Calculated properties

Task: estimate the PBE0-D3(BJ)//ωB97X-D3(BJ) result for the gas-phase abstraction Rh(MeCp)(chd) + CH3 → Rh(cyclo[CH2CHCHCHCHCH])(MeCp) + CH4 (chd: 1,3-cyclohexadiene) (remark: the same calculation in ωB97M-V missed its lab check on transition metals' reaction enthalpies).
Answer: reaction enthalpy at 298 K -90.8 kJ/mol